Simulation summary

Task: estimate the PBEsol result for a substitutional tin impurity at the silicon site (3-fold site) in ScRhNiSi3 [C2/m] (on 1 of 24 sublattice sites).
Answer: electronic density of states near the Fermi level (within about 0.4 eV) 0.378 states/eV per atom

Task: estimate the PBEsol result for BaPt4In6 [P-6m2].
Answer: electronic density of states near the Fermi level (within about 0.4 eV) 0.352 states/eV per atom

Task: estimate the r2SCAN result for a substitutional lead impurity at the aluminum site (site 4 of 5) in La2AgAl7 [P4mm] (on 1 of 28 sublattice sites).
Answer: electronic density of states near the Fermi level (within about 0.4 eV) 0.367 states/eV per atom

Task: estimate the BEEF-vdW result for a neutral N-on-S antisite in Sc4SnN2S [P-6m2] (32-atom cell).
Answer: electronic density of states near the Fermi level (within about 0.4 eV) 0.356 states/eV per atom

Q: What does PBEsol give for SmRh3C [R-3m]?
A: The electronic density of states near the Fermi level (within about 0.4 eV) is 1.774 states/eV per atom, the spin polarisation in the vicinity of the Fermi level is 80.38 % and the highest spin magnetic moment among all atomic sites is 5.208 Bohr magnetons.

Q: What does HISS give for a substitutional sulfur impurity at the tellurium site (site 2 of 3) in HfPt3Se5Te3 [P3m1] (on 1 of 9 sublattice sites)?
A: The electronic density of states near the Fermi level (within about 0.4 eV) is 0.145 states/eV per atom.

Q: What does HISS give for a neutral Ru-on-Ni antisite in BaNiRuGe2 [I-4m2] (25-atom cell)?
A: The electronic density of states near the Fermi level (within about 0.4 eV) is 0.280 states/eV per atom.

Task: estimate the r2SCAN result for a substitutional yttrium impurity at the ytterbium site (9-fold site) in Yb5Ag3 [Fmmm] (on 1 of 20 sublattice sites).
Answer: electronic density of states near the Fermi level (within about 0.4 eV) 0.587 states/eV per atom

Task: estimate the r2SCAN result for a substitutional silver impurity at the nickel site (site 1 of 2) in Hf2ZrNi2Si3 [C2/m] (on 1 of 12 sublattice sites).
Answer: electronic density of states near the Fermi level (within about 0.4 eV) 0.471 states/eV per atom

Task: estimate the HSE06 result for NbRuP [Pnma].
Answer: electronic density of states near the Fermi level (within about 0.4 eV) 0.233 states/eV per atom

Task: estimate the r2SCAN result for ScPdSi [P31m].
Answer: electronic density of states near the Fermi level (within about 0.4 eV) 0.494 states/eV per atom

Task: estimate the PBEsol result for Ca2Co4Ge3P [P4mm].
Answer: electronic density of states near the Fermi level (within about 0.4 eV) 0.602 states/eV per atom, spin polarisation in the vicinity of the Fermi level 6.79 %, polycrystalline shear modulus in the Voigt-Reuss-Hill approximation 63.63 GPa, VRH-averaged elastic modulus E 158.5 GPa, elastic tensor component C11 184.3 GPa and elastic tensor component C12 38.86 GPa

Task: estimate the HSE06 result for W2CoPt [I4/mmm].
Answer: electronic density of states near the Fermi level (within about 0.4 eV) 0.422 states/eV per atom

Q: What does optB88-vdW give for the neutral niobium vacancy in Ti2NbB4 [Immm] (35 atoms/cell)?
A: The electronic density of states near the Fermi level (within about 0.4 eV) is 0.425 states/eV per atom.

Q: What does r2SCAN give for indium(I) selenide (In2Se) [P-3m1] (remark: doubtful)?
A: The electronic density of states near the Fermi level (within about 0.4 eV) is 0.262 states/eV per atom.

Q: What does HISS give for HfTa5C6 [C2/m] (remark: doubtful)?
A: The electronic density of states near the Fermi level (within about 0.4 eV) is 0.214 states/eV per atom.

Q: What does HISS give for a substitutional phosphorus impurity at the silicon site (site 4 of 5) in Mo2Si5C7 [R3m] (20% P doping)?
A: The electronic density of states near the Fermi level (within about 0.4 eV) is 0.221 states/eV per atom.

Q: What does r2SCAN give for a substitutional bismuth impurity at the tellurium site (site 1 of 4) in Pd3SeSTe4 [Cm] (on 1 of 12 sublattice sites)?
A: The electronic density of states near the Fermi level (within about 0.4 eV) is 0.435 states/eV per atom.

Task: estimate the r²SCAN+D3(BJ) result for a substitutional antimony impurity at the selenium site (site 1 of 7) in TaMo3Se7Te [P1] (on 1 of 14 sublattice sites).
Answer: electronic density of states near the Fermi level (within about 0.4 eV) 0.474 states/eV per atom

Task: estimate the HSE06 result for Nb4AlB [P4/mcc].
Answer: electronic density of states near the Fermi level (within about 0.4 eV) 0.437 states/eV per atom

Task: estimate the MS-PBEl result for Sb substituting for Al in gamma′-Ni3Al [Pm-3m] (1 in 8).
Answer: electronic density of states near the Fermi level (within about 0.4 eV) 0.568 states/eV per atom, spin polarisation in the vicinity of the Fermi level -43.48 % and highest spin magnetic moment among all atomic sites 0.351 Bohr magnetons

Q: What does PBEsol give for the neutral lanthanum vacancy (next to 2 Ge, 3 P and 1 Se) in La4GeP2Se [P2/m] (32 atoms/cell)?
A: The electronic density of states near the Fermi level (within about 0.4 eV) is 0.488 states/eV per atom.

Task: estimate the PBEsol result for a substitutional aluminum impurity at the iron site in D019 Fe3Ge [P63/mmc] (on 1 of 18 sublattice sites).
Answer: electronic density of states near the Fermi level (within about 0.4 eV) 0.894 states/eV per atom, spin polarisation in the vicinity of the Fermi level -27.32 %, total magnetic moment per cell 33.06 Bohr magnetons and highest spin magnetic moment among all atomic sites 2.130 Bohr magnetons

Q: What does LDA give for a substitutional antimony impurity at the iridium site in NiAs-type IrSn (16.7% Sb doping)?
A: The electronic density of states near the Fermi level (within about 0.4 eV) is 0.487 states/eV per atom.